Calculated properties

## low-density amorphous InGaZnO4 (5.24 g/cm³), O atom (neighbours In at 2.12 Å (which has 4 O), In at 2.15 Å (5 O), Zn at 2.15 Å (4 O); 2.22 Å from the defect) at an O vacancy (charge +2; the missing O was bonded to 1 In, 1 Ga and 1 Zn; nearest metals In at 1.8 Å, Zn at 2.1 Å, Ga at 2.5 Å, Zn at 2.8 Å and Zn at 3.1 Å)
HSE06 ΔSCF on r²SCAN geometries results
remark: not checked against measurements; a learned potential made the glass; includes a lasting rearrangement of the glass; without the cell's charged background, about 0.2 eV higher per unit of positive charge
O 1s core-level shift (CLS) from the mean O binding energy in the pristine film: 0.30 eV